DFT results

With r2SCAN+rVV10, we obtain for Ag₂BePbS₄ (#82) a modulus of rigidity of 16 GPa and a modulus of elasticity of 46 GPa.

Calculations on Al₃Cs₄MgSi₄ (#111) with r2SCAN yield a modulus of rigidity of 14 GPa and a modulus of elasticity of 32 GPa.

With PBEsol, we obtain for Co₃GaTa₂ (#194) a modulus of rigidity of 98 GPa and a modulus of elasticity of 259 GPa.

With r2SCAN+rVV10, we obtain for Ca₃Mg₂O₃Ru (#129) a modulus of rigidity of 66 GPa and a modulus of elasticity of 163 GPa.

With r2SCAN, we obtain for InN₆Re₃ (#189) a modulus of rigidity of 74 GPa and a modulus of elasticity of 197 GPa.

Calculations on Cd(OH)₂ (cadmium dihydroxide) (#164) with r2SCAN+D4 yield a modulus of rigidity of 26 GPa and a modulus of elasticity of 66 GPa.

Calculations on As₃C₈Nb₃Sn₃Ti₉ (#6) with PBEsol yield a modulus of rigidity of 50 GPa and a modulus of elasticity of 134 GPa.

With r2SCAN+rVV10, we obtain for Mo₄SbSe₂₃Ta₈ (#8) a modulus of rigidity of 31 GPa and a modulus of elasticity of 76 GPa.

With r2SCAN, we obtain for Co₄KSi₈ (#164) a modulus of rigidity of 32 GPa and a modulus of elasticity of 88 GPa.

Calculations on Co₂GeMn₂Ni₂Sn (#166) with r2SCAN yield a modulus of rigidity of 39 GPa and a modulus of elasticity of 108 GPa.

With r2SCAN, we obtain for In₅Ni₂Zr₄ (#10) a modulus of rigidity of 57 GPa and a modulus of elasticity of 143 GPa.

Calculations on ZnBe2S3 (Cmc21) with r2SCAN yield a modulus of rigidity of 55 GPa and a modulus of elasticity of 137 GPa.